DFT results

tetragonal Fe3CrZr4 (P4/mmm, #123), on the lattice of Ti4CrFe3 by PBEsol+DMFT => maximum dynamically screened moment of a d shell in the paramagnetic state 0.535 Bohr magnetons, largest instantaneous d-shell magnetic moment 1.960 Bohr magnetons, m*/m_band 1.337
Ti3Pt2NiSi3 (P3m1) by PBEsol => atomic volume 15.8 A^3/atom
orthorhombic Cd3PbSeTe3 (Pmm2, #25), +1% biaxial strain in the (001) plane, other dimensions held by PBEsol (remark: doubtful) => mh* (harmonic average over directions) 0.830 m0
trigonal HfZnF6 (P-31c, #163) by LDA => electron effective mass 0.54 m0